Crystal, Space group, Case, Method, Remark, Result
β-Ga2O3, C2/m, "S on O's site next to a vacancy of Ga, on the Ga site with 4 O neighbours at a mean 1.84 Å and the O site with 3 Ga neighbours at a mean 1.91 Å, net spin 0 μB at charge -1 and 1 μB at charge -2, in a metastable form at charge -1", r2SCAN, the same atoms are lower as another defect; a lower electronic state was found; one charge is never the lowest (negative U); one vibration describes it poorly; from an extrapolated curve; such values missed their lab check, "HR factor, q = -2, starting at the q = -1 geometry 74"
alpha-quartz SiO2, -, "B interstitial (B_i), net spin moment: 0 μB for charge +3, 1 μB for charge +2", HSE06, one charge is never the lowest (negative U); an unsure charge correction; one vibration describes it poorly; from an extrapolated curve; such values missed their lab check, "HR factor, q = +2, starting at the q = +3 geometry 66"